Simulation summary

BiSb₃SeTe₅ (space group Cm), I-on-Se substitution, 1/4 substitution
functional: PBE+D3
calculated E_LUMO − E_HOMO: 0.000 eV